Calculations on NO adsorbed on the clean m-HfO$_2$($\bar{1}$11) surface (molecular adsorption, coverage 0.76 nm⁻²) with r2SCAN+rVV10 yield a shortest bond from adsorbate N to surface Hf of 2.46 Å and a largest change in N-O bond length on adsorption of -0.004 Å.

With rev-vdW-DF2, we obtain for NHNH/HfN(100) with mixed Hf/N termination (remark: the program warned about an electronic state) a shortest bond from adsorbate N to surface Hf of 2.14 Å, a N-H bond length within the adsorbate of 1.02 Å and a N-N bond length within the adsorbate of 1.40 Å.